Task: estimate the PET-OMAD-S+D3(BJ) (machine-learned potential) result for 3R-MoSe2 in R3m (+1.5% uniaxial strain along [11-20]).
Answer: frequency of the lowest Γ-point optical mode (negative values denote imaginary frequencies) 168.0 cm⁻¹

Q: What does PET-OMat-S (machine-learned potential) give for VCr3B2 in Fmm2?
A: The frequency of the lowest Γ-point optical mode (negative values denote imaginary frequencies) is -181.9 cm⁻¹.

Q: What does LDA give for La2NiZnC in P4/mmm (remark: doubtful: it includes the strain energy of another functional's geometry)?
A: The formation energy is -0.16 eV atom⁻¹.

Task: estimate the MACE-MPA-0 (machine-learned potential) result for the Ba-Ag-Zn compound BaAgZn2 in Fm-3m.
Answer: formation energy -0.03 eV atom⁻¹

Q: What does mBEEF give for LaCo2PbSi (lanthanum cobalt lead silicide) in I4mm (remark: doubtful: it includes the strain energy of another functional's geometry)?
A: The formation energy is -0.35 eV atom⁻¹.

Q: What does MGGAC give for 6H-SiC (-1% biaxial strain in the (10-10) plane)?
A: The calculated minimum direct energy gap is 3.855 eV.
As measured, unstrained SiC (3C, F-43m) has a smallest direct gap of 6.0 eV (298 K).

Task: estimate the GFN1-xTB (tight binding) result for ordered Sn0.125Ge0.125Si0.75 in Amm2.
Answer: cell volume per atom 23.3 Å³/atom

Q: What does HSE give for Ba2LiAgP2 (barium lithium silver phosphide) in C2/m?
A: The cell volume per atom is 25.8 Å³/atom.

Task: estimate the GGA-PBEsol result for ordered Ba0.75Sr0.25BrI in I4mm.
Answer: formation energy -2.19 eV atom⁻¹

Q: What does HSE give for In3AlN3As in Cm?
A: The calculated band gap Eg is 0.60 eV.

Q: What does rVV10 give for Ta2W2O11 in R-3m (remark: doubtful)?
A: The directionally averaged hole effective mass (harmonic mean) is 2.211 mₑ.

Task: estimate the r2SCAN+SOC result for BaRh2O6 (barium rhodium oxide) in P-31m (on the lattice of CaRh2O6).
Answer: calculated band gap Eg 0.00 eV

Q: What does HSE12 give for CdSe (cadmium selenide) in Fm-3m (+2% biaxial strain in the (001) plane, other dimensions held) (remark: doubtful)?
A: The calculated minimum direct energy gap is 1.816 eV.
Measurements on unstrained CdSe (wurtzite, P63mc) find a band gap of 1.73 eV (at Γ).

Task: estimate the r²SCAN result for Ba3Sc2Cu2O5Te2 in I4/mmm.
Answer: formation energy -2.55 eV atom⁻¹

Q: What does OFR2 give for Ga3Al2N4Sb in R3m (remark: doubtful)?
A: The density of states within about 0.2 eV of the Fermi energy is 0.135 states/eV per atom.

Task: estimate the HSE result for Mg2ZnO3 in P-6m2 (+2% biaxial strain in the (0001) plane).
Answer: calculated minimum direct energy gap 4.168 eV